RPBE gives Ga at a Σ = 19 (116)[1-10] symmetric tilt GB in body-centred cubic Mo (one impurity atom per 0.61 nm²) (remark: the same calculation in r2SCAN missed its lab check) an E_seg,min (from a bulk Mo substitutional site, negative if bound) of -0.90 eV.